DFT results

## NbReO6 [P-1]
HSE06 under pressure (with r2SCAN+rVV10's cells and pressures) results
least direct HSE06 gap's slope with the logarithm of the volume: 1.76 eV

## Al18AsN17 [Fmm2]
r2SCAN, with the LDA for the positron results
positron lifetime in the perfect crystal: 154 ps

## Cd(OH)F [P212121]
r2SCAN+rVV10 results
hole self-trapping energy: 0.51 eV
depth of the self-trapped hole's level: 1.34 eV

## La3PrSi4O5N6 [P213]
r2SCAN meta-GGA results
remark: 4f moments left out
magnetic moment: 0.00 μB per atom

## NaNd2FeO6 [Cm]
r2SCAN+U results
remark: 4f levels left out
computed least direct gap: 0.30 eV

## TaGaAs [C2/m], (20-3) facet
r2SCAN meta-GGA results
work function: 4.64 eV

## Na3Li3Sb2 [P3m1]
r2SCAN+rVV10 results
density: 2.88 g/cm³
energy above competing phases: 24 meV/atom
cohesive energy: 2.37 eV/atom

## Pb9Bi8Te9 [Amm2], (010) facet
r2SCAN+rVV10 results
ionization energy: 4.06 eV

## LaRuGe [I4/mmm]
r2SCAN meta-GGA results
shear modulus: 39 GPa
Young's modulus: 99 GPa

## chalcopyrite MgSiAs2, Li dopant on a Mg site (Li_Mg)
derived from HSE06, and from the study of a defect (r2SCAN, against HSE06's band edges, with one trapped carrier's self-interaction removed) results
distance of the dopant's acceptor level from the nearer band edge: 0.04 eV

## CaLaGe3 [Fmmm]
r2SCAN meta-GGA results
formation energy: -0.75 eV per atom

## BaCu2GeSe2S2 [P3121]
DD-r2SCANH with spin-orbit coupling results
excess of the least direct gap over the band gap by DD-r2SCANH: 0.00 eV